| formula | system | method | remark | XPS chemical shift of Ti 2p3/2 from the substrate component [eV] |
|---|---|---|---|---|
| bare TiN(100) | surface Ti atom (bonded to 5 N, and to C of the adsorbate; 0.1 Å below the adsorbate-free surface's top heavy atom; one of 2 alike) beside intact adsorbed AlMe3, coverage 0.86 per nm² | PBEsol ΔSCF on r²SCAN+rVV10 geometries | its lab check passed, but had no case like this | 0.06 |